Calculated properties

With LDA+U, we obtain for an isolated sheet of ordered W0.5Mo0.5O3 (remark: doubtful) an electron affinity χ of 7.79 eV.